{"formula": "SrPdBr6", "sg": "R-3", "case": "+2% uniaxial strain along [1-100]", "xc": "PBEsol", "energy relative to the unstrained structure [meV per atom]": 0.455, "longitudinal stress in uniaxial tension (+) or compression (−) [GPa]": 0.254}
{"formula": "Cd5Zn2Se2Te5", "sg": "R3m", "case": "+1.6% uniaxial strain along [0001]", "xc": "Stillinger-Weber (force field)", "energy relative to the unstrained structure [meV per atom]": 1.634, "longitudinal stress in uniaxial tension (+) or compression (−) [GPa]": 1.081}
{"formula": "monoclinic W5Te8", "sg": "C2/m, monoclinic", "case": "-1.5% uniaxial deformation along [001]", "xc": "PET-OMat-S (machine-learned potential)", "energy relative to the unstrained structure [meV per atom]": 1.676, "longitudinal stress in uniaxial tension (+) or compression (−) [GPa]": -1.476}
{"formula": "FeSi-type RuSi", "sg": "P213", "case": "-0.75% biaxial strain in the (111) plane", "xc": "MACE-MPA-0 (machine-learned potential)", "energy relative to the unstrained structure [meV per atom]": 2.122, "mean in-plane stress (negative in compression) [GPa]": -3.507}
{"formula": "ilmenite-type zinc metatitanate", "sg": "R-3, rhombohedral", "case": "-1% uniaxial deformation along [0001]", "xc": "PBEsol", "energy relative to the unstrained structure [meV per atom]": 0.775, "longitudinal stress in uniaxial tension (+) or compression (−) [GPa]": -2.076}
{"formula": "orthorhombic silver(I) dicyanamide", "sg": "Pnma, orthorhombic", "case": "(001) biaxial strain, ε∥ = +3%, ε⊥ = 0", "xc": "r²SCAN", "energy relative to the unstrained structure [meV per atom]": 1.678, "mean in-plane stress (negative in compression) [GPa]": 1.023}
{"formula": "monoclinic ZrHfB", "sg": "P2/m, monoclinic", "case": "biaxially strained by +0.8% in the (001) plane", "xc": "MACE-MPA-0 (machine-learned potential)", "energy relative to the unstrained structure [meV per atom]": 1.934, "mean in-plane stress (negative in compression) [GPa]": 2.319}
{"formula": "K2SrCd2Te4", "sg": "C2/m", "case": "-1.6% biaxial strain in the (010) plane", "xc": "PET-OMat-S (machine-learned potential)", "energy relative to the unstrained structure [meV per atom]": 2.086, "mean in-plane stress (negative in compression) [GPa]": -0.563}
{"formula": "orthorhombic strontium molybdenum trioxide", "case": "+4.5% [100]/[001] shear strain", "xc": "PBEsol", "energy relative to the unstrained structure [meV per atom]": 8.735, "shear stress component [GPa]": 4.964}
{"formula": "tetragonal Cu2PtSc2", "sg": "I4/mmm, tetragonal", "case": "-1.6% uniaxial deformation along [110]", "xc": "PET-OMat-S (machine-learned potential)", "energy relative to the unstrained structure [meV per atom]": 2.182, "longitudinal stress in uniaxial tension (+) or compression (−) [GPa]": -2.659}
{"formula": "trigonal Mo3V2Nb4", "sg": "P-3m1, trigonal", "case": "(0001) biaxial strain, ε∥ = +2%, ε⊥ = 0", "xc": "SevenNet-l3i5 (machine-learned potential)", "energy relative to the unstrained structure [meV per atom]": 15.86, "mean in-plane stress (negative in compression) [GPa]": 7.367}
{"formula": "trigonal ordered Cd0.625Hg0.375S", "sg": "P3m1, trigonal", "case": "biaxially strained by +0.8% in the (11-20) plane", "xc": "PET-OMat-S+D3(BJ) (machine-learned potential)", "energy relative to the unstrained structure [meV per atom]": 0.708, "mean in-plane stress (negative in compression) [GPa]": 0.573}
{"formula": "beta-HgS", "sg": "F-43m", "case": "-0.75% biaxial strain in the (001) plane", "xc": "MS1", "energy relative to the unstrained structure [meV per atom]": 0.425, "mean in-plane stress (negative in compression) [GPa]": -0.318}
{"formula": "monoclinic C7H13ClN2O5", "sg": "P21/c, monoclinic", "case": "+3.6% [001]/[010] shear strain", "xc": "rVV10", "energy relative to the unstrained structure [meV per atom]": 0.204, "shear stress component [GPa]": 0.169}
{"formula": "monoclinic ScYN2", "sg": "C2, monoclinic", "case": "biaxially strained by +2% in the (010) plane", "xc": "PBEsol", "energy relative to the unstrained structure [meV per atom]": 12.53, "mean in-plane stress (negative in compression) [GPa]": 7.814}
{"formula": "tetragonal TiZrHf2O8", "sg": "P-42m, tetragonal", "case": "biaxially strained by -0.5% in the (001) plane", "xc": "r²SCAN", "energy relative to the unstrained structure [meV per atom]": 0.991, "mean in-plane stress (negative in compression) [GPa]": -2.389}
{"formula": "C14H18Ag2Cl4N2", "sg": "C2/m", "case": "+1.5% biaxial strain in the (001) plane", "xc": "r2SCAN+D3(BJ)", "energy relative to the unstrained structure [meV per atom]": 0.413, "mean in-plane stress (negative in compression) [GPa]": 0.390}
{"formula": "Sc2Hf2CoIrCu2", "sg": "P-4m2", "case": "+4.5% biaxial strain in the (100) plane, other dimensions held", "xc": "PET-OMat-S (machine-learned potential)", "energy relative to the unstrained structure [meV per atom]": 56.89, "mean in-plane stress (negative in compression) [GPa]": 10.98}
{"formula": "monoclinic TaCa3O6", "sg": "C2/m, monoclinic", "case": "biaxially strained by +1.5% in the (100) plane", "xc": "MACE-MPA-0 (machine-learned potential)", "energy relative to the unstrained structure [meV per atom]": 3.626, "mean in-plane stress (negative in compression) [GPa]": 2.724}
{"formula": "scheelite SrWO4", "sg": "I41/a", "case": "+1.5% uniaxial strain along [110]", "xc": "PET-OMat-S (machine-learned potential)", "energy relative to the unstrained structure [meV per atom]": 0.772, "longitudinal stress in uniaxial tension (+) or compression (−) [GPa]": 1.087}
{"formula": "rhombohedral ordered HgSe0.8Te0.2", "sg": "R3m, rhombohedral", "case": "biaxially strained by +1.5% in the (0001) plane", "xc": "Stillinger-Weber (force field)", "energy relative to the unstrained structure [meV per atom]": 3.169, "mean in-plane stress (negative in compression) [GPa]": 1.155}
{"formula": "D019 SnTi3", "sg": "P63/mmc, hexagonal", "case": "biaxially strained by +2% in the (0001) plane", "xc": "PET-OMAD-S (machine-learned potential)", "energy relative to the unstrained structure [meV per atom]": 9.309, "mean in-plane stress (negative in compression) [GPa]": 4.049}
{"formula": "CdSbO2F", "sg": "P21/m", "case": "+1% uniaxial strain along [010]", "xc": "SevenNet-l3i5+D3(BJ) (machine-learned potential)", "energy relative to the unstrained structure [meV per atom]": 0.410, "longitudinal stress in uniaxial tension (+) or compression (−) [GPa]": 0.849}
{"formula": "monoclinic Nb13CuO33", "sg": "C2/m, monoclinic", "case": "biaxially strained by +1.5% in the (100) plane", "xc": "r²SCAN", "energy relative to the unstrained structure [meV per atom]": 5.633, "mean in-plane stress (negative in compression) [GPa]": 4.159}